First-principles data

Calculations on monoclinic BeZnTeS (space group Cm, monoclinic) with DFT-LDA (remark: doubtful: it includes the strain energy of another functional's geometry) yield a ΔE_mix vs. R3m BeZnTe2 and R3m BeZnS2 of 59.99 meV/atom.